Calculated properties

Calculations on MgZnO2 (Pmc21) with Ge on 3.12% of the Zn sites (6.6×10²⁰ cm⁻³) (ordered alloy, periodic array of neutral dopants, at the undoped r2SCAN lattice, site symmetry m, no spin-orbit coupling) with TASK on r2SCAN geometries (remark: not checked against measurements; another form is close in energy, and other methods may prefer it; other states lie between the host-like edges) yield a theoretical bandgap shift upon doping, measured between the host-like band edges of 0.163 eV. With LAK on r2SCAN+rVV10 geometries, we obtain for hexagonal 2H-MoSe<sub>2</sub> (P63/mmc) with Mo sites 4.17% occupied by Ti (6.7×10²⁰ dopants/cm³) (bulk layered host at its undoped r2SCAN+rVV10 lattice constants, regularly spaced neutral dopants, without spin-orbit effects) (remark: the same calculation in HSE06 missed its lab check) a theoretical bandgap shift upon doping, measured between the host-like band edges of -0.086 eV. Calculations on Se-doped 4H-SiC (P6₃mc, 1.56% of C sites substituted, 7.6×10²⁰ cm⁻³) (q = 0 dopants repeated periodically, hexagonal site bonded to 4 Si, r2SCAN lattice constants of the undoped host, Cₛ site symmetry, spin-orbit omitted) with HSE06 on r2SCAN geometries (remark: not checked against measurements; another form is close in energy, and other methods may prefer it; other states lie between the host-like edges) yield a theoretical bandgap shift upon doping, measured between the host-like band edges of -0.041 eV and a theoretical doped-supercell band gap (filled to empty bands, sampled k-points) of 0.629 eV. With TASK on r2SCAN geometries, we obtain for R3m InGaZnO<sub>4</sub> with W substituted for 6.25% of the Zn atoms (7.7×10²⁰ cm⁻³) (layered crystal, Ga and Zn never sharing a layer, neutral dopant supercell, cell not relaxed after doping (undoped r2SCAN lattice), 3m site, no spin-orbit) (remark: the same calculation in HSE06 missed its lab check) a theoretical bandgap shift upon doping, measured between the host-like band edges of -0.014 eV. Calculations on Ce-doped cubic SrTiO<sub>3</sub> (Pm-3m) with 3.7% of the Ti sites substituted (6.2×10²⁰ cm⁻³) (neutral dopants in a periodic supercell, undoped r2SCAN lattice parameters, without SOC) with TASK on r2SCAN geometries (remark: the same calculation in HSE06 missed its lab check; forms that distort the whole host were lower) yield a theoretical bandgap shift upon doping, measured between the host-like band edges of 0.054 eV. Calculations on InAs (F-43m) with P replacing 3.12% of the As atoms (5.6×10²⁰ cm⁻³) (ordered doping with neutral centers, lattice parameters constrained to undoped r2SCAN+rVV10 values, excluding spin-orbit coupling) with r2SCAN meta-GGA (remark: the same calculation in HSE06 missed its lab check) yield a theoretical bandgap shift upon doping, measured between the host-like band edges of 0.010 eV. Calculations on GaSb (F-43m) with Tl replacing 3.12% of the Ga atoms (5.5×10²⁰ cm⁻³) (ordered doping with neutral centers, lattice parameters constrained to undoped r2SCAN+rVV10 values, excluding spin-orbit coupling) with r2SCAN meta-GGA (remark: the same calculation in HSE06 missed its lab check) yield a theoretical bandgap shift upon doping, measured between the host-like band edges of -0.025 eV. Calculations on InN (space group P6_3mc) doped with 4.5×10²⁰ cm⁻³ of Te replacing 1.39% of the N atoms (neutral dopants in a periodic supercell, undoped r2SCAN lattice parameters, without SOC) with LAK on r2SCAN geometries (remark: the same calculation in HSE06 missed its lab check) yield a theoretical bandgap shift upon doping, measured between the host-like band edges of 0.007 eV. With HSE06 on r2SCAN geometries, we obtain for AlSb (F-43m) with Cd on 3.12% of the Al sites (5.4×10²⁰ cm⁻³) (periodic array of neutral dopants, at the undoped r2SCAN+rVV10 lattice, no spin-orbit coupling) (remark: this method missed its lab check) a theoretical bandgap shift upon doping, measured between the host-like band edges of -0.076 eV. With LAK on r2SCAN geometries, we obtain for substitutionally Si-doped Zn<sub>2</sub>SnO<sub>4</sub> (P<sub>4122</sub>) (6.25% of Zn sites, 1.5×10²¹ cm⁻³) (periodically repeated neutral dopants, site with 4 O neighbors and point symmetry 2, r2SCAN lattice constants of the pristine host, no SOC) (remark: the same calculation in HSE06 missed its lab check; another form is close in energy, and other methods may prefer it) a theoretical bandgap shift upon doping, measured between the host-like band edges of -0.132 eV. Calculations on BAs (F-43m) with C on 1.56% of the B sites (5.7×10²⁰ cm⁻³) (periodic array of neutral dopants, at the undoped r2SCAN lattice, no spin-orbit coupling) with LAK on r2SCAN geometries (remark: the same calculation in HSE06 missed its lab check; its carriers are neither clearly free nor bound) yield a theoretical bandgap shift upon doping, measured between the host-like band edges of -0.051 eV. Calculations on InAs (F-43m) with Al replacing 3.12% of the In atoms (5.6×10²⁰ cm⁻³) (ordered doping with neutral centers, lattice parameters constrained to undoped r2SCAN+rVV10 values, excluding spin-orbit coupling) with TASK on r2SCAN geometries (remark: the same calculation in HSE06 missed its lab check) yield a theoretical bandgap shift upon doping, measured between the host-like band edges of 0.043 eV.